DFT results

| Compound | Space group | System | Functional | Result |
|---|---|---|---|---|
| SnSc | Cmcm, no. 63 | - | PBEsol | lowest optical phonon frequency at Γ (imaginary shown as negative) 70.74 cm-1; electron-phonon mass enhancement parameter λ 0.288; electron mean free path λ (300 K) 7.673 nm |
| InSrBa$_2$C | P4/mmm, no. 123 | - | PBEsol | ρλ product along [001] 12.94 10⁻¹⁶ Ω m² |
| Al$_3$GaN$_2$P$_2$ | P3m1, no. 156 | +4.5% biaxial strain in the (0001) plane, other dimensions held | mBJ | computed energy band gap 0.40 eV |
| Pt$_3$Si$_2$ | P$\bar{3}$m1, no. 164 | on the lattice of Ir3Si2 | MS-PBEl | computed energy band gap 0.00 eV |
| tetrapalladium sulfide | P$\bar{4}$2$_1$c, no. 114 | +1.2% uniaxial strain along [100] | r2SCAN | volume per atom 14.9 Å3/atom |
| Hg$_6$S$_5$Se | Pmm2, no. 25 | - | PBEsol | bulk modulus K 59 GPa |
| CsK2AgO2 | I4/mmm | - | v2-sregTM | CBM effective mass 0.83 mₑ |
| PbTi$_2$Zr$_2$P | I4mm, no. 107 | - | PBEsol | bulk modulus K 132 GPa |
| In$_2$B$_3$As$_4$Sb | Cm, no. 8 | - | MACE-MPA-0 (machine-learned potential) | G$_{VRH}$ 17.94 GPa; VRH Young's modulus 49.35 GPa; isotropic Poisson ratio (VRH) 0.375; Vickers hardness H$_V$ from an empirical formula 2.710 GPa; longitudinal wave velocity of the polycrystalline aggregate 3.970 km/s; transverse sound velocity v$_t$ of the polycrystalline aggregate 1.776 km/s |
| CoCeGe$_3$ | Fmm2, no. 42 | - | PBEsol | average DOS within approximately ±0.4 eV of the Fermi level 2.024 states/eV per atom |
| NbTa$_2$MoC$_4$ | P4/mmm, no. 123 | - | SevenNet-l3i5 (machine-learned potential) | lowest optical phonon frequency at Γ (imaginary shown as negative) -163.4 cm-1 |
| GaZn$_2$SrSi | I4mm, no. 107 | +0.8% uniaxial strain along [100] | MACE-MPA-0 (machine-learned potential) | volume per atom 20.2 Å3/atom |
| K$_4$H$_2$ClBr | P2/m, no. 10 | at 4 GPa | r²SCAN+D3(BJ) | computed minimum vertical band gap 4.709 eV |
| AgYSi | P$\bar{6}$2m, no. 189 | - | PBEsol | average DOS within approximately ±0.2 eV of the Fermi level 0.163 states/eV per atom |
| In$_5$AgSe$_8$ | P$\bar{4}$2m, no. 111 | - | PBEsol | lowest optical phonon frequency at Γ (imaginary shown as negative) 33.17 cm-1; κ$_l$,avg (300 K) 2.140 W/m·K; κ$_L$ (⊥ c, 300 K) 2.590 W/m·K; c-axis phonon thermal conductivity κ$_{ph}$ at room temperature 1.239 W/m·K; average κ$_L$ at room temperature (isotopically pure) 2.157 W/m·K |
| Cd2TeSe | P-4m2 | - | bond-order (force field) | volume per atom 30.6 Å3/atom |